DFT results

Q: What does r²SCAN+rVV10 give for hexagonal CrS2 (P63/mmc)?
A: The energy cost of exfoliation per unit area (ΔE_exf) is 21.1 meV Å⁻², the exfoliation energy is 59 meV per atom, the exfoliation energy for a more favorable stacking order is 22.0 meV Å⁻² and the single-layer ionisation potential is 6.35 eV.

Task: estimate the r²SCAN+rVV10 result for monoclinic Pd2TiTe3 (P21/m).
Answer: energy cost of exfoliation per unit area (ΔE_exf) 26.9 meV Å⁻², exfoliation energy 98 meV per atom, Fermi-level DOS of the isolated layer 0.87 per eV per atom, monolayer WF 5.12 eV and layer thickness z_max − z_min from atomic coordinates 4.00 Å

Task: estimate the r²SCAN+rVV10 result for trigonal Ta2CTe2 (P-3m1).
Answer: energy cost of exfoliation per unit area (ΔE_exf) 26.5 meV Å⁻², exfoliation energy 54 meV per atom, Fermi-level DOS of the isolated layer 0.21 per eV per atom, valence–conduction band overlap in the monolayer 0.45 eV and monolayer WF 4.38 eV

Q: What does r²SCAN+rVV10 give for orthorhombic YTeI (Pmmn)?
A: The energy cost of exfoliation per unit area (ΔE_exf) is 13.5 meV Å⁻², the exfoliation energy is 60 meV per atom and the single-layer ionisation potential is 5.89 eV.

Q: What does r²SCAN+rVV10 give for monoclinic SrCaBr4 (P2/m)?
A: The energy cost of exfoliation per unit area (ΔE_exf) is 9.3 meV Å⁻², the exfoliation energy is 52 meV per atom, the exfoliation energy for a more favorable stacking order is 10.0 meV Å⁻² and the single-layer ionisation potential is 7.95 eV.

Q: What does r²SCAN+rVV10 give for monoclinic Sr6AuN (C2/m)?
A: The energy cost of exfoliation per unit area (ΔE_exf) is 50.9 meV Å⁻², the exfoliation energy is 317 meV per atom, the Fermi-level DOS of the isolated layer is 0.56 per eV per atom, the monolayer WF is 2.81 eV and the single-layer total magnetization is 1.08 μB per formula unit.

Q: What does r²SCAN+rVV10 give for GaSe2 (Pm)?
A: The energy cost of exfoliation per unit area (ΔE_exf) is 21.0 meV Å⁻², the exfoliation energy is 92 meV per atom, the vacuum potential jump across the isolated layer is 0.03 eV and the layer thickness z_max − z_min from atomic coordinates is 3.27 Å.

Q: What does r²SCAN+rVV10 give for KNbOBr4 (C2)?
A: The energy cost of exfoliation per unit area (ΔE_exf) is 13.8 meV Å⁻², the exfoliation energy is 60 meV per atom, the single-layer ionisation potential is 7.40 eV and the single-layer electron affinity is 5.37 eV.

Task: estimate the r²SCAN+rVV10 result for monoclinic Pd(NO3)2 (P21/c).
Answer: energy cost of exfoliation per unit area (ΔE_exf) 21.4 meV Å⁻², exfoliation energy 57 meV per atom, single-layer ionisation potential 7.27 eV, single-layer electron affinity 5.31 eV and layer thickness z_max − z_min from atomic coordinates 4.35 Å

Task: estimate the r²SCAN+U+rVV10 result for ZnCr2F12 (P-1).
Answer: energy cost of exfoliation per unit area (ΔE_exf) 16.9 meV Å⁻², exfoliation energy 25 meV per atom, single-layer ionisation potential 9.37 eV and single-layer electron affinity 8.43 eV

Task: estimate the r²SCAN+rVV10 result for rhombohedral PdSe2 (R-3m).
Answer: energy cost of exfoliation per unit area (ΔE_exf) 25.7 meV Å⁻², exfoliation energy 102 meV per atom, single-layer ionisation potential 5.70 eV and single-layer electron affinity 4.90 eV

Q: What does r²SCAN+rVV10 give for triclinic KInGe2Cl8 (P-1)?
A: The energy cost of exfoliation per unit area (ΔE_exf) is 15.0 meV Å⁻², the exfoliation energy is 58 meV per atom, the single-layer ionisation potential is 7.15 eV and the single-layer electron affinity is 3.46 eV.

Q: What does r²SCAN+rVV10 give for monoclinic TaSbS4 (P2/m)?
A: The energy cost of exfoliation per unit area (ΔE_exf) is 16.7 meV Å⁻², the exfoliation energy is 65 meV per atom, the exfoliation energy for a more favorable stacking order is 18.4 meV Å⁻², the Fermi-level DOS of the isolated layer is 0.19 per eV per atom and the valence–conduction band overlap in the monolayer is 0.21 eV.

Task: estimate the r²SCAN+rVV10 result for monoclinic MnSiS4 (C2/m).
Answer: energy cost of exfoliation per unit area (ΔE_exf) 18.4 meV Å⁻², exfoliation energy 58 meV per atom, single-layer ionisation potential 6.28 eV and single-layer electron affinity 5.45 eV

Q: What does r²SCAN+rVV10 give for rhombohedral PdPt3S8 (R-3m)?
A: The energy cost of exfoliation per unit area (ΔE_exf) is 19.7 meV Å⁻², the exfoliation energy is 71 meV per atom and the exfoliation energy for a more favorable stacking order is 22.0 meV Å⁻².

Task: estimate the r²SCAN+rVV10 result for tetragonal CuI (P4/nmm).
Answer: energy cost of exfoliation per unit area (ΔE_exf) 16.7 meV Å⁻², exfoliation energy 69 meV per atom, single-layer ionisation potential 4.90 eV and single-layer electron affinity 2.30 eV

Task: estimate the r²SCAN+rVV10 result for PdSO4 (Cc).
Answer: energy cost of exfoliation per unit area (ΔE_exf) 15.6 meV Å⁻², exfoliation energy 48 meV per atom, single-layer ionisation potential 7.17 eV and single-layer electron affinity 5.77 eV

Q: What does r²SCAN+rVV10 give for tetragonal TaSiTe (P4/nmm)?
A: The energy cost of exfoliation per unit area (ΔE_exf) is 27.4 meV Å⁻², the exfoliation energy is 56 meV per atom, the Fermi-level DOS of the isolated layer is 0.39 per eV per atom, the monolayer WF is 4.34 eV and the layer thickness z_max − z_min from atomic coordinates is 6.82 Å.

Q: What does r²SCAN+rVV10 give for rhombohedral Ba7LaRh3 (R3m)?
A: The energy cost of exfoliation per unit area (ΔE_exf) is 33.9 meV Å⁻², the exfoliation energy is 208 meV per atom, the Fermi-level DOS of the isolated layer is 0.52 per eV per atom, the vacuum potential jump across the isolated layer is 0.02 eV and the layer thickness z_max − z_min from atomic coordinates is 3.43 Å.

Task: estimate the r²SCAN+rVV10 result for ZrGeF6 (P2/c).
Answer: energy cost of exfoliation per unit area (ΔE_exf) 19.1 meV Å⁻², exfoliation energy 48 meV per atom, exfoliation energy without layer relaxation 23.1 meV Å⁻², single-layer ionisation potential 7.63 eV and single-layer electron affinity 2.42 eV

Q: What does r²SCAN+rVV10 give for tetragonal CaAg2F12 (P-4m2)?
A: The energy cost of exfoliation per unit area (ΔE_exf) is 10.5 meV Å⁻², the exfoliation energy is 25 meV per atom, the single-layer ionisation potential is 10.81 eV, the single-layer electron affinity is 9.15 eV and the layer thickness z_max − z_min from atomic coordinates is 7.18 Å.

Task: estimate the r²SCAN+rVV10 result for monoclinic AuRhF6 (C2/m).
Answer: energy cost of exfoliation per unit area (ΔE_exf) 25.2 meV Å⁻², exfoliation energy 82 meV per atom and single-layer ionisation potential 8.09 eV

Task: estimate the r²SCAN+U+rVV10 result for orthorhombic Ti2BrCl3 (Pmn21).
Answer: energy cost of exfoliation per unit area (ΔE_exf) 12.2 meV Å⁻², exfoliation energy 50 meV per atom, vacuum potential jump across the isolated layer 0.02 eV and single-layer total magnetization 0.00 μB per formula unit

Q: What does r²SCAN+rVV10 give for monoclinic BaSn2O3 (C2/m)?
A: The energy cost of exfoliation per unit area (ΔE_exf) is 24.2 meV Å⁻², the exfoliation energy is 61 meV per atom and the exfoliation energy without layer relaxation is 31.1 meV Å⁻².